DFT results

With r2SCAN+rVV10, averaged at 300 K, we obtain for PbInF<sub>7</sub> [P2<sub>1</sub>] a direction-averaged hole mass of 12.42 mₑ.

With r2SCAN+rVV10, averaged at 300 K, we obtain for GaOCl (gallium oxide chloride) [Pca2<sub>1</sub>] a direction-averaged hole mass of 2.99 mₑ.

Calculations on matlockite-type bismuth(III) oxyiodide with r2SCAN, averaged at 300 K yield a direction-averaged hole mass of 0.79 mₑ.

With r2SCAN+rVV10, averaged at 300 K, we obtain for nordenskiöldine (CaSn(BO<sub>3</sub>)<sub>2</sub>) a direction-averaged hole mass of 3.20 mₑ.

Calculations on NaBiF6 [R-3] with r2SCAN+rVV10, averaged at 300 K yield a direction-averaged hole mass of 17.15 mₑ.

With r2SCAN+rVV10, averaged at 300 K, we obtain for HgAl<sub>2</sub>O(BO<sub>3</sub>)<sub>2</sub> [R32] a direction-averaged hole mass of 4.68 mₑ.

With r2SCAN, averaged at 300 K, we obtain for tetragonal tin difluoride a direction-averaged hole mass of 1.81 mₑ.